{"formula": "gaseous Mo(CF3)F5⁻", "case": "doublet, anion of: pentafluoro(trifluoromethyl)molybdenum", "xc": "ωB97X-D3(BJ)", "Hirshfeld partial charge on molybdenum [e]": 0.84, "total Hirshfeld charge of the CF₃ fragment [e]": -0.40, "lowest Hirshfeld charge on a terminal F atom bonded to the central Mo [e]": -0.33, "highest Hirshfeld charge on a terminal F atom bonded to the central Mo [e]": -0.24, "spin population (Hirshfeld) of the molybdenum atom": 0.81, "CF3 Hirshfeld spin population": 0.01}
{"formula": "C", "sg": "No. 227", "case": "substitutional K impurity (K(C))", "xc": "DD-RSH-CAM", "remark": "a further charge may be stable", "most positive stable charge state [e]": 1, "lowest stable charge state q [e]": -2}
{"formula": "Si3N4(0001) (β phase, NH2: 6.0 nm⁻², NH: 6.0 nm⁻²)", "case": "Al atom (bonded to 3 C, and to N of the surface) of intact adsorbed AlMe3, coverage 0.67 per nm²", "xc": "r2SCAN+rVV10", "Al-C bond length (min) [Å]": 1.98, "longest Al–C bond length [Å]": 1.99, "Al–N(surf) bond length [Å]": 2.03, "z − z(top heavy atom of the adsorbate-free surface) [Å]": 2.0}
{"formula": "gas-phase reaction Ti(NEt2)(OMe)3 → TiH(OMe)3 + EtN=CHMe", "xc": "ωB97M(2)//PBE0-D3(BJ)", "remark": "not checked against measurements", "ΔH^‡(298 K), single step [kJ mol⁻¹]": 172.5}
{"formula": "O2 molecule at an interstitial site in amorphous InGaZnO with an In:Ga:Zn ratio of 3:1:2", "case": "at a site beside a void where it rests at charge 0 as a triplet O2 molecule, with O bonded to no metal, and O bonded to no metal", "xc": "HSE06 hybrid DFT", "remark": "a learned potential made the glass; not checked against measurements, and a related check on crystals missed; one site in one model", "(0/1−) charge transition level below the CBM [eV]": -0.09}
{"formula": "InGaZnO4 in the amorphous phase", "case": "O atom (neighbours Ga at 1.91 Å (which has 4 O), Zn at 2.09 Å (5 O), Zn at 2.12 Å (4 O), In at 2.17 Å (5 O); 2.63 Å from the defect) at an O vacancy holding one H (charge +1; as H on metal; the missing O was bonded to 2 In and 2 Zn; nearest metals In at 2.0 Å, Zn at 2.2 Å, Zn at 2.2 Å, In at 2.6 Å and Zn at 3.2 Å)", "xc": "r2SCAN ΔSCF", "remark": "not checked against measurements; a learned potential made the glass; without the cell's charged background, about 0.2 eV higher per unit of positive charge", "O 1s chemical shift in binding energy, referenced to the average of all O sites in the defect-free film [eV]": 0.45}
{"formula": "amorphous SiO2 surface with an OH density of 4.1 nm⁻²", "case": "reaction O-H* + Ru(EtCp)(NC4H4) → O-Ru(EtCp)* + pyrrole (Ru(EtCp)(NC4H4) = (ethylcyclopentadienyl)(pyrrolyl)ruthenium) at a full inhibitor layer of bis(dimethylamino)dimethylsilane (bound by SiMe2(NMe2)2 + H* → SiC4H12N* + C2H7N; 2.1 per nm²), less one molecule per cell,, 1.45 nm² cell", "xc": "r2SCAN+rVV10", "remark": "not checked against measurements; one patch of a glass that a learned potential made; the reference layer relaxed to a lower form; the slab has a lower form", "reaction energy with the products still adsorbed, referenced to the separated reactants [eV]": 0.02, "reaction energy from the separated reactants to the separated products [eV]": 1.14}
{"formula": "dissociative electron attachment to gas-phase Ge(NCO)4 forming NCO⁻ and Ge(NCO)3", "xc": "PBE0-D3(BJ)//ωB97X-D3(BJ)", "remark": "not checked against measurements", "thermochemical threshold at 0 K [eV]": 0.60}
{"formula": "gaseous MoF5(NH2)", "case": "name: amidopentafluoromolybdenum", "xc": "ωB97M-V without VV10//ωB97X-D3(BJ)", "permanent electric dipole moment [D]": 4.07}
{"formula": "monoclinic O2Zr", "sg": "No. 14", "case": "H–Mg defect pair (H(i)–Mg(Zr)), in its lowest form at each charge", "xc": "DD-r2SCAN", "remark": "the pair may not be bound; not checked against measurements", "defect relaxation volume in charge state -3 at E_F = E_VBM [Å^3]": 8.7, "relaxation volume at charge -3, Fermi level at the bottom of the conduction band [Å^3]": 7.8, "strain derivative of the defect formation energy, dE_f/dε, for biaxial tension in the (001) plane, q = -3, E_F at the VBM [meV/%]": -146, "strain sensitivity of the charged-state formation energy at the VBM, q = -3, uniaxial tensile stress along [100], signed per unit tensile strain [meV/%]": -190}
{"formula": "wz-CoO(0001) with 5.7 bridging OH nm⁻², as a model of the native oxide on cobalt", "case": "reaction Ru(EtCp)2 → C14H17Ru* + H* (by C-H scission, and then H2O leaves to the gas; Ru(EtCp)2 = bis(ethylcyclopentadienyl)ruthenium) at a full inhibitor layer of acetic acid (bound by AcOH + OH* → C2H3O2* + H2O; 5.7 per nm²), less one molecule per cell,, 1.40 nm² cell, gas at 10 Pa", "xc": "transition-state theory on optB88-vdW//r2SCAN+rVV10", "remark": "not checked against measurements; this method nearly closes the oxide's gap; with estimated vibrations", "Arrhenius activation energy E_a with the adsorbed state as initial state, T = 250 °C [eV]": 1.52, "log k (base 10, k in s⁻¹) for the surface reaction from the adsorbed state at 250 °C": -1.9, "log10(k_rev/s⁻¹) at 250 °C": 12.0, "E_a,des of the gaseous product at 250 °C (Arrhenius) [eV]": 1.09, "log10 of the rate coefficient for desorption of the gaseous product in s⁻¹ at 250 °C": 6.6, "log10 of the reactive sticking probability at 250 °C": -17.0}
{"formula": "wurtzite AlN with Sr on 12.5% of the cation sites and Zr on 12.5% of the cation sites", "case": "stress-free, one quasi-random Al36Sr6Zr6N48 cell, single domain", "xc": "DFT (PBEsol)", "remark": "not checked against measurements", "elastic constant C11 [GPa]": 260, "elastic constant C12 [GPa]": 122, "elastic constant C13 [GPa]": 106, "elastic constant C33 [GPa]": 238, "elastic constant C44 [GPa]": 74}
{"formula": "As dangling bond (backed by one As, one Ga and one In) with added H near the interface of Al2O3 on As-terminated In0.5Ga0.5As(001)", "case": "0.9 Å into the In0.5Ga0.5As from interface 1, the upper As-terminated (001) face of In0.5Ga0.5As against Al2O3", "xc": "HISS", "remark": "one site in one model; a lower structure may be missing; includes a wider rearrangement of the stack; the defect moves or rebonds away from this site; the same calculation in HSE06 missed its lab check", "0/-2 CTL relative to the In0.5Ga0.5As VBM [eV]": 0.77}
{"formula": "anation of [SnCl5(H2O)]⁻ by Cl⁻ to [SnCl6]²⁻ in aqueous media (leaving group H2O)", "xc": "PBE0-D3(BJ)/SMD//B3LYP-D4 with no outer waters", "remark": "the same calculation in ωB97M-V/SMD missed its lab check; the method's mean absolute error on like measurements is 8.8 log units", "decadic logarithm of the complexation constant at 25 °C": 5.7}
{"formula": "gas-phase reaction Al(NMe2)2 → Al(NMe2) + NMe2", "xc": "CCSD(T)//PBE0-D3(BJ)", "remark": "not checked against measurements", "bond-breaking enthalpy at 298 K [kJ mol⁻¹]": 197.1}
{"formula": "SrF2 (111)", "case": "ligand transfer F* + Si(CH3)4 → CH3* + SiF(CH3)3, which hands CH3 to a top Sr atom (originally bonded to 7 F), 1.29 nm² cell", "xc": "ωB97M-V//r2SCAN+rVV10", "remark": "not checked against measurements", "adsorption energy before reaction (negative if bound) [eV]": -0.37, "reaction energy from the separated reactants to the separated products [eV]": 1.49, "energy of reaction from the isolated reactants to the adsorbed products, without desorption [eV]": 0.95, "product desorption energy [eV]": 0.54}
{"formula": "SiGe (space group F-43m) doped with Al to 1.5×10²¹ cm⁻³ (6.25% substitution of Ge)", "case": "ordered alloy, periodic array of neutral dopants, at the undoped r2SCAN lattice, no spin-orbit coupling", "xc": "LAK on r2SCAN geometries", "remark": "the same calculation in HSE06 missed its lab check", "calculated change in E_g with doping (host-like valence edge to host-like conduction edge) [eV]": -0.075}
{"formula": "Ir(111) slab, initially bare, with Br surface coverage of 7.9 atoms per square nanometre", "case": "0.76 nm² cell", "xc": "r2SCAN+rVV10", "mean q_Bader of added Br (fcc hollow, bonded to 3 Ir) [e]": -0.10, "mean bonded Br–Ir interatomic distance for added bromine occupying an fcc hollow and attached to 3 Ir [Å]": 2.536}
{"formula": "the aqueous conversion of [Zr(OH)5(H2O)]⁻ (distorted octahedral, singlet) to [Zr(OH)5]⁻ (trigonal bipyramidal, singlet)", "case": "balanced by liquid water", "xc": "PBE0-D3(BJ)/SMD//B3LYP-D4 with no outer waters", "remark": "not checked against measurements", "Gibbs energy change under standard-state conditions at 25 °C [kJ mol⁻¹]": -5.5}
{"formula": "the reaction Mo(NH)(OH)* → Mo(NH)* + OH* on Mo/N-terminated β-Mo2N(001)", "xc": "harmonic transition-state theory on r2SCAN+rVV10//rev-vdW-DF2", "remark": "the same calculation in rev-vdW-DF2 missed its lab check on barriers; the program warned about an electronic state", "log10 k_f(200 °C) in s⁻¹": -4.0, "log10 k_f(300 °C) in s⁻¹": -1.0, "log10 k_f(400 °C) in s⁻¹": 1.1, "log10(k_rev/s⁻¹) at 300 °C, per site at unit coverages": 11.3}
{"formula": "zinc-blende AlAs", "sg": "F-43m", "case": "Ru on Al's site, charge +1", "xc": "r2SCAN meta-GGA", "Ru displacement from the ideal lattice site [Å]": 0.01}
{"formula": "aminated monoclinic HfO2(001) with bridging NH2 at 3.8 per nm² and bridging OH at 3.8 per nm²", "case": "etch step *Hf + *NH2 + HCl(g) + H2O(g) → *Hf-Cl + H2O(g) + NH3(g) (HCl turning NH2 into NH3, with H2O as the proton's relay), 1.06 nm² cell", "xc": "transition-state theory on HSE06-D3(BJ)//r2SCAN+rVV10", "remark": "not checked against measurements; a barrierless path may exist; a lower path may exist; the barrier may be largely the molecule's release from another site; the products lie above the transition state; the surface is metastable, as it has a lower form", "lg(k/s⁻¹) at 25 °C, reactant already adsorbed": 5.4, "lg(k/s⁻¹) at 250 °C, reactant already adsorbed": 8.4, "lg(k/s⁻¹) at 600 °C, reactant already adsorbed": 10.0}
{"formula": "antipolar o-ZrO2 (Pbca) with 3.12% Mg cation substitution compensated by 1.56% vacancies on the O sublattice", "case": "clamped to the polar phase's (001) plane at -3% biaxial strain, in its own lowest orientation, one quasi-random Zr31MgO63 cell", "xc": "HSE06 on r2SCAN+rVV10 geometries", "remark": "not checked against measurements", "highest occupied state relative to that of the polar Pca2_1 film (anion alignment) [eV]": -0.18, "ΔE_C relative to the polar Pca21 film (aligned at the anions) [eV]": -0.09}
{"formula": "otherwise clean Si(001)-2×1, with one C atom in the nearest like top site that isn't bonded to the site", "case": "reaction H* + H* → H2(g) (recombinative desorption) at neighbouring atoms of two dimers in one row (Si-H and Si-H), 2.36 nm² cell", "xc": "RPBE//r2SCAN+rVV10", "remark": "r2SCAN+rVV10 missed its lab check on barriers; a bare dimer is flat rather than buckled in some state; a state with two lone dangling bonds may have a lower, spin-polarized form", "reaction barrier [eV]": 2.07, "reverse activation energy from the adsorbed products [eV]": 0.19}